the gas-phase reaction NiI2 + H2 → NiHI + HI was studied in ωB97M(2)//PBE0-D3(BJ) (remark: not checked against measurements; the saddle lies below the separated products; oxidative addition wasn't searched), where its Δ‡H (one step, 298 K, from separated reactants) equals 134.8 kJ/mol. Within r²SCAN, sigma-5 (310)[001] symmetric tilt grain boundary in fcc Rh with Si impurity (substituting for Rh 2.3 Å from the boundary plane, one solute atom per 0.91 nm²) (remark: this method missed its lab check) is found to have a segregation energy ΔE_seg from a bulk Rh substitutional site (negative if bound) of -0.11 eV. a free-standing (0001) film of 6 cation layers cut from wurtzite (P63mc) GaN (2×2 cell, with 3 × (OH⁻ added on the positive face and H⁺ added on the negative face) per 35 Å² cell) was studied in r²SCAN+rVV10 (remark: the same calculation in HSE06 missed its lab check; sensitive to the arrangement of H; the k-mesh can miss a band edge), where its bulk-referenced ionization potential of the positively polarized surface equals 6.98 eV and its ionization energy from the bulk VBM at the negative polar surface equals 4.27 eV. a free-standing (112) film of 8 cation layers cut from tetragonal (P42/nmc) HfO2 (indexed on a 3.6 × 3.6 × 5.2 Å cell, with 3 HF taken up on each face per 36 Å² cell) was studied in one-shot HSE06 on r²SCAN+rVV10 orbitals and geometries (remark: not checked against measurements; it may have no barrier to the lower form; sensitive to the arrangement of H; only metastable), where its shift in bulk-based ionization potential from the bare-slab value (averaged over both surfaces) equals 1.67 eV. Mo on the C site in zinc-blende carborundum (charge +2, Mo relaxed off the site, no free-carrier scattering, 1e20 defects/cm³) was studied in HSE06 (partly with r²SCAN force constants) + T-matrix and Boltzmann transport (remark: the same calculation in r2SCAN missed its lab check on dopants that give free carriers; may not be converged in the phonon mesh; from a small supercell, whose images affect the defect strongly), where its κ_lat at 300 K with the defects modeled as pure mass disorder equals 216 W/mK. Within DD-PBE0, a single N-for-O substitution in an amorphous oxide with cation composition In:Ga:Zn = 1:4:1 (at an O site originally bonded to Ga at 1.82 Å, Ga at 1.83 Å, Zn at 2.02 Å) (remark: a learned potential made the glass; not checked against measurements, and a related check on crystals missed; one site in one model; includes a lasting rearrangement of the glass) is found to have a (-/+) thermodynamic transition level below the conduction band edge of 1.40 eV and a (-/+) thermodynamic transition level above the valence band edge of 2.75 eV. Within LAK ΔSCF on r²SCAN geometries, a metal with a share of the trapped electrons at interstitial H (charge -1; with two electrons trapped on metals) in low-density amorphous structure of InGaZnO4 at 4.75 grams per cubic centimetre (remark: not checked against measurements; a learned potential made the glass; without the cell's charged background, about 0.2 eV higher per unit of positive charge; most sites may ionize in a larger cell; some sites include a lasting rearrangement of the glass; most sites are probably less stable than at charge +1) is found to have an average Zn 2p chemical shift at 7 zinc sites from the mean zinc binding energy in the defect-free film of -0.19 eV, a Zn 2p CLS (min. of 7 Zn sites, site BE minus average Zn BE in the defect-free film) of -0.44 eV and a XPS binding-energy shift of Zn 2p from the zinc average in the defect-free film (highest value among 7 sites where the probed atom is Zn) of 0.18 eV. Within rev-vdW-DF2, a (102)-oriented surface of nickel monosilicide (NiSi) (space group Pnma) (outer planes as cut: Ni/Si/Ni/Ni at depths of 0.0/0.1/0.6/1.3 Å, axes: 5.2 × 3.4 × 5.6 Å) (remark: not checked against measurements) is found to have a surface energy σ (at mid-range chemical potentials) of 2.88 J/m², a surface energy σ (Si-poor limit) of 2.81 J/m² and a surface energy σ (Si-rich limit) of 2.96 J/m². gaseous MgCp2 (name: bis(cyclopentadienyl)magnesium) was studied in ωB97M-V//ωB97X-D3(BJ) (remark: not checked against measurements; the ion is at best metastable), where its electron affinity (adiabatic) equals -0.42 eV and its anion vertical electron detachment energy (VEDE) equals 0.97 eV. Within scalar-relativistic PBE0, a two-atom system of uncharged Ba and Re in free space (lowest electronic state found, relative to the separate atoms) (remark: not checked against measurements) is found to have a pair potential V(r) at r = 0.4 Å of 8776.0 eV, a pair potential V(r) at r = 0.45 Å of 6086.6 eV, a pair potential V(r) at r = 0.5 Å of 4374.3 eV, a pair potential V(r) at r = 0.6 Å of 2414.1 eV, a pair potential V(r) at r = 0.7 Å of 1388.4 eV and a pair potential V(r) at r = 0.8 Å of 824.9 eV. Within rev-vdW-DF2//r²SCAN+rVV10, the reaction MoO2Cl2 → MoO2Cl* + Cl* (dissociative adsorption) on bare Pt(111) surface (1.07 nm² cell) (remark: r2SCAN+rVV10 missed its lab check on barriers; a higher saddle may lie on the way; a lower path may exist; its electronic state is in doubt; the saddle covers only a later part of the step; the saddle may be that of another motion) is found to have an activation energy from the start of the reaction path of 0.07 eV, a transition-state energy relative to the separated reactants of -1.06 eV, a reverse barrier of 0.02 eV and an overall energy barrier (largest rise from any state to a later one) of 0.07 eV. Within RPBE//rev-vdW-DF2, Al(CH3)3Cl* → Al(CH3)2Cl* + CH3* on Al/Ir-terminated IrAl(110) is found to have a forward activation barrier from the adsorbed reactant of 0.04 eV. The reaction As (adatom) + Si (top layer) → As (top layer) + Si (adatom) (an adatom's exchange into the top layer) on clean Si(001)-2×1 with +3.0% in-plane biaxial strain (2.51 nm² cell) was studied in HSE06-D3(BJ)//r²SCAN+rVV10 (remark: not checked against measurements; a bare dimer is flat rather than buckled in some state; a structure isn't fully relaxed; its electronic state is in doubt; on this stretched face a flat dimer may be lower), where its E_rxn equals -0.29 eV. Interstitial Zn in B-Ta2O5 (space group C2/c) was studied in r²SCAN (remark: this charge state isn't settled), where its Zn–O nearest-neighbour bond length for charge +1 equals 1.91 angstrom. Within harmonic transition-state theory on optB88-vdW//rev-vdW-DF2, the reaction Ti(N(CH3)2)(Cp)* → Ti(N(CH3)2)* + (Cp)* on Si/Ti-terminated C54-TiSi2(131) (axes a < b < c) (remark: the same calculation in rev-vdW-DF2 missed its lab check on barriers; a much lower path may exist; the saddle is mainly another motion than the bond's breaking) is found to have a log10(k_f/s⁻¹) at 200 °C of -8.4, a log10(k_f/s⁻¹) at 300 °C of -4.5, a log10(k_f/s⁻¹) at 400 °C of -1.7 and a log10 k_b (s⁻¹ per site, unit coverages) at 300 °C of 3.1. Within ωB97M-V/C-PCM//B3LYP-D4, HF-induced Si–C bond rupture in SiF3-CH2SiH3 (a molecular model of SiC or SiCO) in aqueous media (3 further explicit waters, etchant at 1 mol/L, associative path) (remark: this method missed its lab check) is found to have a reactant-complex free energy at 25 °C, referenced to the free reactants of 35.1 kJ/mol, a relative Gibbs energy of TS1 (Si-F bond forming and H transfer, 25 °C, separated reactants taken as zero) of 48.1 kJ/mol, a free energy ΔG of the reaction intermediate referenced to infinitely separated reactants (adduct, 25 °C) of 29.1 kJ/mol, a Gibbs energy of the second transition state relative to the separated reactants (Si-O forms, Si-C breaks and 2 H transfers, 25 °C) of 147.7 kJ/mol and a product-complex free energy at 25 °C, referenced to the free reactants of -52.4 kJ/mol. polar Pca2₁ ZrO2 containing Sc on 6.25% of cation sites together with compensating O-site vacancies on 1.56% of O sites ((111) film at 0% biaxial strain, one quasi-random Zr30Sc2O63 cell, uniform polarization reversal through the tetragonal structure) was studied in GGA-PBEsol (remark: the same calculation in r2SCAN+rVV10 missed its lab check; real films switch at far lower fields), where its ideal coercive field from the steepest point of the switching energy profile, forward equals 8.6 MV/cm and its theoretical intrinsic coercivity from the steepest slope of the polarization-reversal path, backward equals 7.8 MV/cm. The band of the C-H stretch of CH2 bonded to C and N (mixed with the symmetric C-H stretch of CH3 bonded to N; antisymmetric C-H stretch of CH2 bonded to C and N; the lower in wavenumber of 2 such; one mode per cell) at the reacting site after the step Ge-H* + Hf(NEtMe)4 → Ge-Hf(NEtMe)3* + HNEtMe on Ge(100)-(2×1):H with one H bonded to each Ge of every dimer (1.3 nm² cell) was studied in GGA-PBEsol (remark: not checked against measurements; the product may have lower forms; rough, from few k-points), where its per-cell infrared absorption intensity summed over x and y in the surface plane equals 54 km/mol. Within RPBE ΔSCF on r²SCAN+rVV10 geometries, a C atom (bonded to 3 H and Si; one of 3 alike) of intact adsorbed SiMe3(OEt) on bare Mo(110) (coverage 0.89 per nm²) (remark: its lab check passed, but had no case like this; the hole is probably overscreened in this small cell; a charge-transfer final state, so the main line may lie higher) is found to have a binding energy of the C 1s photoemission line (zero at the Fermi level, calibrated using one measured line) of 285.36 eV. Within LAK on r²SCAN geometries, a Zn atom (bonded to 4 O; 3.65 Å from the defect) at interstitial H (charge +1; as a hydroxyl; nearest metals Zn at 2.4 Å, Zn at 2.5 Å, Zn at 2.7 Å, Ga at 2.9 Å and In at 2.9 Å) in amorphous 1:3:6 indium-gallium-zinc oxide (remark: such values missed their lab check; a learned potential made the glass) is found to have a ⁶⁷Zn quadrupolar coupling constant C_Q of 20.3 MHz. SiCl4 on an initially clean (100) surface of Si0.5Ge0.5 with tilted (buckled) dimers in a p(2×2) arrangement (coverage 0.82 per nm², intact) was studied in RPA@PBEsol//r²SCAN+rVV10 (remark: not checked against measurements; one random arrangement of the alloy; at best metastable, as a reacted form is lower in r2SCAN+rVV10), where its adsorption energy (negative if bound) equals -0.38 eV. Within r²SCAN ΔSCF on r²SCAN+rVV10 geometries, a surface Al atom (bonded to 6 Ru and 3 Al, and to C and Ru of the adsorbate; level with the adsorbate-free surface's top heavy atom) beside intact adsorbed tricarbonyl(2,3-dimethylbutadiene)ruthenium on clean (110)-oriented RuAl surface (coverage 1.00 per nm²) (remark: its lab check passed, but had no case like this; its calibration, in a metal, may not carry over; at best metastable, as a reacted form is lower) is found to have a binding energy of the Al 2p3/2 photoemission line (zero at the Fermi level, calibrated using one measured line) of 72.07 eV. Within optB88-vdW//r²SCAN+rVV10, the reaction HfCp(NMe2)3 → C11H22HfN3* + H* (by C-H scission; HfCp(NMe2)3 = (cyclopentadienyl)tris(dimethylamido)hafnium) at a full inhibitor layer of butanethiol (bound by BuSH → C4H9S* + ½ H2; 6.1 per nm²), less one molecule per cell, on bare Cu(111) surface (1.48 nm² cell) (remark: not checked against measurements; a product has no bond to the surface, and might desorb; a surface atom is drawn up, over an unknown barrier) is found to have a final-state energy with products adsorbed, relative to reactants at infinite separation of 1.46 eV. the gas-phase reaction Si(nPr)Cl3 → Si(nPr)Cl2 + Cl was studied in ωB97M(2)//PBE0-D3(BJ), where its reaction enthalpy for bond cleavage at 298 K equals 470.6 kJ/mol. Within harmonic transition-state theory on RPBE//rev-vdW-DF2, Al(CH3CH(CH2)CH3)2(acac)* → Al(CH3CH(CH2)CH3)2* + acac* on the Al/Co-terminated CoAl(110) surface (acac: acetylacetonate) (remark: the program warned about an electronic state; DFT didn't follow the whole path) is found to have a log10 k_b (s⁻¹ per site, unit coverages) at 300 °C of 5.4 and a log10 of the probability of reaction per surface impingement from the gas at 300 °C of -24.2. Tetrakis(dimethylamido)hafnium adsorbed on a full inhibitor layer of ethanol (bound by EtOH → C2H5O* + ½ H2; 6.7 per nm²) on clean TiN (100) facet (1.78 nm² cell, gas at 10 Pa) was studied in transition-state theory on rev-vdW-DF2//r²SCAN+rVV10 (remark: not checked against measurements; with estimated vibrations), where its log10 θ_eq of the intact molecule at 250 °C, neglecting reactions equals -11.3. The reaction CF3COOH → O2CCF3* + H* (opening one of the surface's Si-O bonds) on methylated amorphous SiO2 as a model for SiOCH, with 2.8 Si–CH3 nm⁻² and 1.4 OH nm⁻² (1.45 nm² cell) was studied in optB88-vdW//r²SCAN+rVV10 (remark: not checked against measurements; one patch of a glass that a learned potential made; the slab may have a lower form), where its final-state energy with products adsorbed, relative to reactants at infinite separation equals 0.02 eV. A Zn atom (neighbours O at 2.02, 2.06, 2.11 and 2.16 Å; H at 1.76 Å; nearest metal In at 2.98 Å; 1.76 Å from the defect) at an O vacancy holding two H (charge +1; as two H on metals; the missing O was bonded to 1 In and 3 Zn; nearest metals Zn at 1.8 Å, Zn at 2.1 Å, In at 2.1 Å, Zn at 2.6 Å and Zn at 3.5 Å) in amorphous 1:1:2 indium-gallium-zinc oxide was studied in LAK on r²SCAN geometries (remark: a learned potential made the glass; the isotropic part lacks core polarization; this form is never the stable one in HSE06), where its A_iso(⁶⁷Zn) equals 5.4 MHz, its ⁶⁷Zn hyperfine principal value (smallest in magnitude) equals 2.6 MHz, its principal ⁶⁷Zn HFCC (middle in magnitude) equals -2.8 MHz and its largest-magnitude principal component of the zinc-67 hyperfine interaction equals 16.2 MHz. a two-atom system of uncharged Cl and V in free space (lowest electronic state found, positive if the V end is positive) was studied in scalar-relativistic r²SCAN, where its μ at 1.8 Å separation equals 2.08 D and its μ at 2 Å separation equals 2.90 D. interstitial H near the interface of Hf0.5Zr0.5O2/SiO2 on Si(001) (1.5 Å into the amorphous Hf0.5Zr0.5O2 from interface 3, the second interface of SiO2 with Hf0.5Zr0.5O2, bonded to 1 O at charge +1, bonded to 1 Hf at charge -1) was studied in HISS (remark: one site in one model; shallow levels aren't counted), where its stable charge state at the Si VBM equals 1 e and its q at E_F = E_CBM of Si equals -1 e. Within B2GP-PLYP-D3(BJ)//ωB97X-D3(BJ), the gas-phase dissociative ionization e⁻ + Ir(EtCp)2 → Ir(EtCp) + EtCp⁺ + 2 e⁻ (remark: not checked against measurements; a ground state's spin is unsure) is found to have a 0 K thermochemical threshold energy of 12.74 eV. Within r²SCAN, an O vacancy with added SH near the interface of amorphous Al2O3 on amorphous InGaZnO4 (0.2 Å into the amorphous InGaZnO4 from interface 1) (remark: one site in one model; the passivant doesn't stay bonded at the defect; not checked against measurements) is found to have a SH-radical binding energy (bound if >0), q = +1 before and after binding of 3.15 eV.